First-principles data

HfInPt2 in Fm-3m | DFT (PBEsol) | net magnetization 0.00 μ_B/atom
C4Hf9N6 in P-1 | DFT (r2SCAN) | net magnetization 0.00 μ_B/atom